Simulation summary

HSE12s gives Pb substituting for Sn (site 1 of 3) in Sn5HgSe6 [C2/m] (1 in 15) a density of states within about 0.4 eV of the Fermi level of 0.157 states/eV per atom. r²SCAN gives Pt<sub>7</sub>PdGe<sub>3</sub>Si<sub>5</sub> [Pm, monoclinic] a density of states within about 0.4 eV of the Fermi level of 0.249 states/eV per atom.